{"compound": "Ag3PS4", "space_group": "Pmn21", "system": "p-type carriers", "method": "r2SCAN + spin-orbit coupling", "absolute Seebeck coefficient S(T = 900 K) at doping level N = 1e+18 cm⁻³ [μV K⁻¹]": 683, "absolute Seebeck coefficient S(T = 900 K) at doping level N = 1e+19 cm⁻³ [μV K⁻¹]": 485, "absolute Seebeck coefficient S(T = 900 K) at doping level N = 1e+20 cm⁻³ [μV K⁻¹]": 292, "absolute Seebeck coefficient S(T = 900 K) at doping level N = 1e+21 cm⁻³ [μV K⁻¹]": 126}
{"compound": "LaBi", "space_group": "Fm-3m", "system": "n-type carriers", "method": "HSE06 + spin-orbit coupling", "absolute Seebeck coefficient S(T = 900 K) at doping level N = 1e+18 cm⁻³ [μV K⁻¹]": -21, "absolute Seebeck coefficient S(T = 900 K) at doping level N = 1e+19 cm⁻³ [μV K⁻¹]": -22, "absolute Seebeck coefficient S(T = 900 K) at doping level N = 1e+20 cm⁻³ [μV K⁻¹]": -25, "absolute Seebeck coefficient S(T = 900 K) at doping level N = 1e+21 cm⁻³ [μV K⁻¹]": -34}
{"compound": "WO3", "space_group": "Pnma", "system": "p-type carriers", "method": "HSE06 + spin-orbit coupling", "absolute Seebeck coefficient S(T = 900 K) at doping level N = 1e+18 cm⁻³ [μV K⁻¹]": 898, "absolute Seebeck coefficient S(T = 900 K) at doping level N = 1e+19 cm⁻³ [μV K⁻¹]": 700, "absolute Seebeck coefficient S(T = 900 K) at doping level N = 1e+20 cm⁻³ [μV K⁻¹]": 501, "absolute Seebeck coefficient S(T = 900 K) at doping level N = 1e+21 cm⁻³ [μV K⁻¹]": 303}
{"compound": "monoclinic Li2CO3", "system": "p-type carriers", "method": "HSE06 + spin-orbit coupling", "remark": "The holes are so heavy that they may hop rather than move in bands, which the calculation assumes", "absolute Seebeck coefficient S(T = 900 K) at doping level N = 1e+18 cm⁻³ [μV K⁻¹]": 878, "absolute Seebeck coefficient S(T = 900 K) at doping level N = 1e+19 cm⁻³ [μV K⁻¹]": 680, "absolute Seebeck coefficient S(T = 900 K) at doping level N = 1e+20 cm⁻³ [μV K⁻¹]": 482, "absolute Seebeck coefficient S(T = 900 K) at doping level N = 1e+21 cm⁻³ [μV K⁻¹]": 281}
{"compound": "BeZnGe2As4", "space_group": "I-4", "system": "electrons", "method": "r2SCAN + spin-orbit coupling", "remark": "The undoped crystal's own electrons and holes change the coefficient by 10 μV/K or more up to 10¹⁸ per cm³ at 900 K, and the second set's often at heavier doping and lower temperature too. Those values hang on the gap, and on giving electrons and holes the same relaxation time. r2SCAN usually makes a gap too narrow. HSE06 gives these bands a gap of 1.20 eV", "absolute Seebeck coefficient S(T = 900 K) at doping level N = 1e+18 cm⁻³ [μV K⁻¹]": -501, "absolute Seebeck coefficient S(T = 900 K) at doping level N = 1e+19 cm⁻³ [μV K⁻¹]": -414, "absolute Seebeck coefficient S(T = 900 K) at doping level N = 1e+20 cm⁻³ [μV K⁻¹]": -246, "absolute Seebeck coefficient S(T = 900 K) at doping level N = 1e+21 cm⁻³ [μV K⁻¹]": -130}
{"compound": "TiTeSe4", "space_group": "Imma", "system": "n-type carriers", "method": "r2SCAN + spin-orbit coupling", "remark": "The undoped crystal's own electrons and holes change the coefficient by 10 μV/K or more up to 10¹⁸ per cm³ at 300 K, up to 10²⁰ at 600 K and up to 10²⁰ at 900 K, and the second set's often at heavier doping and lower temperature too. Those values, of which some even have their sign reversed, hang on the gap, and on giving electrons and holes the same relaxation time. r2SCAN usually makes a gap too narrow. HSE06 gives these bands a gap of 0.45 eV", "absolute Seebeck coefficient S(T = 900 K) at doping level N = 1e+18 cm⁻³ [μV K⁻¹]": 93, "absolute Seebeck coefficient S(T = 900 K) at doping level N = 1e+19 cm⁻³ [μV K⁻¹]": 64, "absolute Seebeck coefficient S(T = 900 K) at doping level N = 1e+20 cm⁻³ [μV K⁻¹]": -192, "absolute Seebeck coefficient S(T = 900 K) at doping level N = 1e+21 cm⁻³ [μV K⁻¹]": -179}
{"compound": "AgCuCdGeSe4", "space_group": "I-4", "system": "n-type carriers", "method": "HSE06 + spin-orbit coupling", "absolute Seebeck coefficient S(T = 900 K) at doping level N = 1e+18 cm⁻³ [μV K⁻¹]": -343, "absolute Seebeck coefficient S(T = 900 K) at doping level N = 1e+19 cm⁻³ [μV K⁻¹]": -176, "absolute Seebeck coefficient S(T = 900 K) at doping level N = 1e+20 cm⁻³ [μV K⁻¹]": -82}
{"compound": "Cs2AgInCl6 double perovskite", "space_group": "Fm-3m", "system": "electrons", "method": "HSE06 + spin-orbit coupling", "absolute Seebeck coefficient S(T = 900 K) at doping level N = 1e+18 cm⁻³ [μV K⁻¹]": -480, "absolute Seebeck coefficient S(T = 900 K) at doping level N = 1e+19 cm⁻³ [μV K⁻¹]": -285, "absolute Seebeck coefficient S(T = 900 K) at doping level N = 1e+20 cm⁻³ [μV K⁻¹]": -115}